First-principles data

Compound	Symmetry	Theory	Formation energy [eV/atom]
monoclinic Cd₂MgZn₃O₆	Cm, No. 8	DFT (PBE)	-1.48